Calculated properties

HSEsol predicts that tetragonal Ag8Mg16Ga7AlTe32 (I-42m) has a magnetization M of 0.00 μ_B/atom. r2SCAN predicts that scheelite-type PbWO4 has a formation energy per atom of -2.08 eV/atom. In experiments on it, the formation enthalpy is -1.938 eV/atom (stolzite).